Computed values

compound & system & functional & remark & result \\
\hline
(2×1) Si(100) with one bromine atom chemisorbed on each atom of the surface dimers & etch step (*Si)2SiBr2 + HCl(g) → (*Si)SiBr2Cl + *SiH (HCl breaking the Si-Si back bond; once the site has reacted with 1 Br2), 1.18 nm² cell & transition-state theory on HSE06-D3(BJ)//r2SCAN+rVV10 & r2SCAN+rVV10 missed its lab check on barriers; a barrierless path may exist; a lower path may exist; includes the strain of a crowded layer; one ligand starts as a bridge to another atom & log10 of the rate of crossing the barrier in s⁻¹ (from the gas at 1 Torr, per free site, 25 °C) -29.5; log10 of the rate of crossing the barrier in s⁻¹ (from the gas at 1 Torr, per free site, 250 °C) -15.9; log10 of the rate of crossing the barrier in s⁻¹ (from the gas at 1 Torr, per free site, 600 °C) -8.5; log10 of the rate constant of crossing the barrier in s⁻¹ (from the adsorbed state, 25 °C) -23.7; log10 of the rate constant of crossing the barrier in s⁻¹ (from the adsorbed state, 250 °C) -8.8 \\
H/Ge(001)-(2×1), H-covered everywhere but the reaction site & reaction GeCl4(g) → GeCl3* + Cl* (dissociative adsorption) at the two atoms of one dimer (bare Ge and bare Ge), 2.56 nm² cell & transition-state theory on RPBE//r2SCAN+rVV10 & r2SCAN+rVV10 missed its lab check on barriers & log10 of the rate of crossing the barrier in s⁻¹ (from the gas at 1 Torr, per free site, 300 °C) -3.2; log10 of the rate of crossing the barrier in s⁻¹ (from the gas at 1 Torr, per free site, 400 °C) -2.5; log10 of the rate of crossing the barrier in s⁻¹ (from the gas at 1 Torr, per free site, 500 °C) -1.9 \\
amorphous SiO2 surface with a coverage of 4.1 OH/nm² & etch step (*O)SiF3 + Cl2(g) → *OCl + SiClF3(g) (Cl2 breaking the last Si-O back bond; once the site has reacted with 1 HF), at the Si that starts bonded to F at 1.56, F at 1.57, F at 1.58 and O at 1.59 Å, whose 1.59 Å bond breaks, 1.45 nm² cell & transition-state theory on rev-vdW-DF2//r2SCAN+rVV10 & r2SCAN+rVV10 missed its lab check on barriers; a lower path may exist; one patch of a glass that a learned potential made; one site of one small amorphous model; the surface is metastable, as it has a lower form & log10 of the rate of crossing the barrier in s⁻¹ (from the gas at 1 Torr, per free site, 25 °C) -45.6; log10 of the rate of crossing the barrier in s⁻¹ (from the gas at 1 Torr, per free site, 250 °C) -25.2; log10 of the rate of crossing the barrier in s⁻¹ (from the gas at 1 Torr, per free site, 600 °C) -14.3; log10 of the rate constant of crossing the barrier in s⁻¹ (from the adsorbed state, 25 °C) -41.4; log10 of the rate constant of crossing the barrier in s⁻¹ (from the adsorbed state, 250 °C) -18.6; log10 of the rate constant of crossing the barrier in s⁻¹ (from the adsorbed state, 600 °C) -6.5 \\
hydroxylated anatase TiO2(001) with 4.7×10¹⁴ cm⁻² terminal OH groups & reaction OH* + MeOH → OMe* + H2O (surface group's replacement), 1.28 nm² cell & transition-state theory on ωB97M-V//r2SCAN+rVV10 & not checked against measurements; the products lie above the transition state & log10 of the rate of crossing the barrier in s⁻¹ (from the gas at 1 Torr, per free site, 200 °C) 4.3; log10 of the rate of crossing the barrier in s⁻¹ (from the gas at 1 Torr, per free site, 300 °C) 3.8; log10 of the rate of crossing the barrier in s⁻¹ (from the gas at 1 Torr, per free site, 400 °C) 3.5; log10 of the rate constant of crossing the barrier in s⁻¹ (from the adsorbed state, 100 °C) 7.9; log10 of the rate constant of crossing the barrier in s⁻¹ (from the adsorbed state, 200 °C) 9.0; log10 of the rate constant of crossing the barrier in s⁻¹ (from the adsorbed state, 300 °C) 9.6 \\
β-Si3N4(0001) with 6.0 F and 6.0 NH per nm² & ligand transfer F* + SiHCl(CH3)2 → Cl* + SiHF(CH3)2, which hands Cl to a top Si atom (originally bonded to 3 N and 1 F), 1.50 nm² cell & transition-state theory on ωB97M-V//r2SCAN+rVV10 with a CCSD(T) cluster correction & r2SCAN+rVV10 missed its lab check on barriers & log10 of the rate of crossing the barrier in s⁻¹ (from the gas at 1 Torr, per free site, 150 °C) -22.5; log10 of the rate of crossing the barrier in s⁻¹ (from the gas at 1 Torr, per free site, 250 °C) -18.2; log10 of the rate of crossing the barrier in s⁻¹ (from the gas at 1 Torr, per free site, 350 °C) -15.2; log10 of the rate constant of crossing the barrier in s⁻¹ (from the adsorbed state, 150 °C) -16.4; log10 of the rate constant of crossing the barrier in s⁻¹ (from the adsorbed state, 250 °C) -11.0; log10 of the rate constant of crossing the barrier in s⁻¹ (from the adsorbed state, 350 °C) -7.3 \\
clean Si0.5Ge0.5(001)-2×1, strained to the lattice of Si (−2.0%) & reaction SiH3CH3(g) → SiH2CH3* + H* (dissociative adsorption; SiH2CH3 goes to the Ge atom and H to the Si atom) at the two atoms of one dimer (bare Si and bare Ge), 2.36 nm² cell & transition-state theory on r2SCAN+rVV10 & this method missed its lab check on barriers; one random arrangement of the alloy & log10 of the rate of crossing the barrier in s⁻¹ (from the gas at 1 Torr, per free site, 400 °C) 3.2; log10 of the rate of crossing the barrier in s⁻¹ (from the gas at 1 Torr, per free site, 600 °C) 3.0; log10 of the rate of crossing the barrier in s⁻¹ (from the gas at 1 Torr, per free site, 800 °C) 3.0; log10 of the rate of crossing the barrier in s⁻¹ (from the gas at 1 Torr, per free site, 1000 °C) 2.9; log10 of the rate constant of crossing the barrier in s⁻¹ (from the adsorbed state, 400 °C) 9.5; log10 of the rate constant of crossing the barrier in s⁻¹ (from the adsorbed state, 600 °C) 10.2 \\
(0001) surface of fluorinated α-Al2O3, 10.2 F atoms/nm² & ligand transfer F* + HI → I* + HF, which hands I to a top Al atom (originally bonded to 2 O and 2 F), 1.37 nm² cell & transition-state theory on HSE06-D3(BJ)//r2SCAN+rVV10 & r2SCAN+rVV10 missed its lab check on barriers; a lower path may exist; the starting site has a lower form & log10 of the rate of crossing the barrier in s⁻¹ (from the gas at 1 Torr, per free site, 150 °C) 1.6; log10 of the rate of crossing the barrier in s⁻¹ (from the gas at 1 Torr, per free site, 250 °C) 1.7; log10 of the rate of crossing the barrier in s⁻¹ (from the gas at 1 Torr, per free site, 350 °C) 1.9; log10 of the rate constant of crossing the barrier in s⁻¹ (from the adsorbed state, 150 °C) 7.7; log10 of the rate constant of crossing the barrier in s⁻¹ (from the adsorbed state, 250 °C) 8.6; log10 of the rate constant of crossing the barrier in s⁻¹ (from the adsorbed state, 350 °C) 9.2 \\